Simulation summary

| Formula | System | Method | Remark | Result |
|---|---|---|---|---|
| the reaction HCOOH* → HCO* + OH* on Ru(0001) precovered with 1.3 PhEt per nm² | 1.59 nm² cell, PhEt: ethylbenzene | RPBE//rev-vdW-DF2 | an adsorbed state may be short-lived | reverse activation barrier from the separately adsorbed products 0.76 eV |
| surface dissociation step H2(ad) → 2 H(ad) on molybdenum(110) with a pre-existing hydrogen coverage of 10.7 atoms per nm² | slab cell with a surface area of 1.12 nm² | rev-vdW-DF2 | this method missed its lab check on clean surfaces' barriers; the top lies below the separated reactants or products | reverse activation barrier from the separately adsorbed products 1.09 eV; energy of the transition state relative to the gas-phase reactant -0.19 eV; energy of the transition state less that on the clean surface, both relative to the gas 0.15 eV |
| the reaction BH3* + Cl* → BH2* + HCl* on Rh(111) precovered with 4.0 Cl per nm² | 1.01 nm² cell | r²SCAN+rVV10//rev-vdW-DF2 | the same calculation in rev-vdW-DF2 missed its lab check on clean surfaces' barriers; an adsorbed state may be short-lived; only an estimate, as no saddle converged; the slab's lower magnetic state isn't used | reverse activation barrier from the separately adsorbed products 0.03 eV |
| the reaction SiHF* → SiH* + F* on Si-terminated C54-TiSi2(111) precovered with 17.6 Si per nm² | 1.36 nm² cell | RPBE//rev-vdW-DF2 | the surface itself rearranges; the layer rearranges into a lower form than its reference; an adsorbed state may be short-lived; the layer has a lower arrangement that the search missed; the search may have missed a lower arrangement of the layer | reverse activation barrier from the separately adsorbed products 1.09 eV |
| hydrogen transfer to the surface (Si3H8* → SiH3SiH2SiH2* + H*) on Si-terminated CoSi2(111) with an initial Si adatom density of 16.1 nm⁻² | slab cell with a surface area of 1.12 nm² | RPBE//rev-vdW-DF2 | - | reverse activation barrier from the separately adsorbed products 1.52 eV; energy of the transition state relative to the gas-phase reactant 1.00 eV |
| CCH2CH2CCCH2CHC(a) → CCH2CH2C(a) + CCH2CHC(a) on oxygen-precovered iridium (211) at 3.7 O nm⁻² | slab cell with a surface area of 1.09 nm² | optB88-vdW//rev-vdW-DF2 | the same calculation in rev-vdW-DF2 missed its lab check on clean surfaces' barriers | reverse activation barrier from the separately adsorbed products 1.38 eV; energy of the transition state less that on the clean surface, both relative to the gas 1.05 eV |
| reaction Al(Cp)* → Al* + (Cp)* on Al-terminated θ-CuAl2(001) precovered with 10.9 Al per nm² | slab cell with a surface area of 1.46 nm² | RPBE//rev-vdW-DF2 | an adsorbed state may be short-lived | reverse activation barrier from the separately adsorbed products 0.74 eV |
| the reaction MoO2Cl2* → MoO2Cl* + Cl* on Si-terminated tetragonal MoSi2(112) precovered with 12.1 O per nm² | 1.24 nm² cell | rev-vdW-DF2 | this method missed its lab check on clean surfaces' barriers; the surface itself rearranges; the layer rearranges into a higher form than its reference, and a lower one may exist; the layer has a lower arrangement that the search missed; the saddle has no imaginary mode on a rigid slab; may include a further rebuilding of the surface; DFT didn't follow the whole path | reverse activation barrier from the separately adsorbed products 2.01 eV |